First-principles data

According to CAM-B3LYP, S on the O site (S_O) (site 4 of 4) in barytocalcite BaCaC₂O₆ (1 in 24) (remark: doubtful: the cell isn't fully relaxed) has a calculated largest eigenvalue gap in the neighborhood of the Fermi level of 9.003 eV and a calculated E_LUMO − E_HOMO of 9.003 eV.